Computed values

| Compound | Space group | System | Theory | Remark | Surface energy γ [J/m^2] |
|---|---|---|---|---|---|
| AlCuLu(101̄0) | No. 189 | 6.0 Å thick film | PET-MAD-S 1.6 (machine-learned potential) | - | 1.73 |
| W7Cr6 | R-3m | (10-11) surface, 4.1 Å film | PBEsol | - | 3.68 |
| TaCo4Al3 | I4/mmm | (100) surface, 4.1 Å film | HSE06 | doubtful: it includes the strain energy of another functional's geometry | 2.07 |
| RuSn4 | Ccce | (010) surface, 11.8 Å film | HSE06 | doubtful: it includes the strain energy of another functional's geometry | 0.73 |
| Sn₃In(100) | No. 139 | 4.7 Å thick film | PET-MAD-S 1.6 (machine-learned potential) | - | 0.25 |
| Zr6AlO | R-3 | (11-20) surface, 8.4 Å film | HSE06 | doubtful: it includes the strain energy of another functional's geometry | 2.07 |
| GaInO₂(112̄0) | No. 166 | 6.0 Å thick film | r²SCAN | - | 1.25 |
| AuCa₂Sr(110) | No. 99 | 5.3 Å thick film | PBEsol | - | 0.53 |
| Au₄Nb(110) | No. 87 | 4.5 Å thick film | vdW-DF-C09 | doubtful: it includes the strain energy of another functional's geometry | 1.87 |
| AgAsS | Pnma | (001) surface, 11.8 Å film | PBEsol | - | 0.81 |
| MnTa(110) | No. 221 | 8.6 Å thick film | PBEsol | - | 3.20 |
| Ga₃B₂NP₄(112̄0) | No. 160 | 3.4 Å thick film | PBEsol | - | 0.62 |
| Pb₃MgS₃Se(010) | No. 8 | 8.2 Å thick film | MACE-MPA-0 (machine-learned potential) | - | 0.22 |
| Mo₃W₄Ta₄(110) | No. 12 | 8.9 Å thick film | HISS | doubtful: it includes the strain energy of another functional's geometry | 3.70 |
| NiAl2 | Immm | (100) surface, 4.7 Å film | MEAM (force field) | - | 1.55 |
| Zn₃Ta(0001) | No. 194 | 6.7 Å thick film | vdW-DF3-opt1 | doubtful: it includes the strain energy of another functional's geometry | 2.05 |
| K2NiF4-type dicalcium silicate(100) | - | 7.1 Å thick film | PET-OMat-S (machine-learned potential) | - | 1.05 |
| CrWB₂(110) | No. 109 | 5.3 Å thick film | PET-OMat-S (machine-learned potential) | - | 2.74 |
| AlFeCrHf(110) | No. 216 | 6.5 Å thick film | mBEEF | doubtful: it includes the strain energy of another functional's geometry | 2.34 |
| Zn₂NiFe(110) | No. 123 | 3.7 Å thick film | r²SCAN+rVV10 | - | 2.00 |
| Sc2SbTe | R3m | (11-20) surface, 8.1 Å film | MS0 | doubtful: it includes the strain energy of another functional's geometry | 0.82 |
| Ag₄SiSe₄(010) | No. 8 | 13.2 Å thick film | HSE06 | doubtful: it includes the strain energy of another functional's geometry | 0.21 |
| CuRh₈(110) | No. 139 | 16.9 Å thick film | PBEsol | - | 2.75 |
| AgPd₅(101) | No. 123 | 10.7 Å thick film | optB88-vdW | doubtful: it includes the strain energy of another functional's geometry | 1.67 |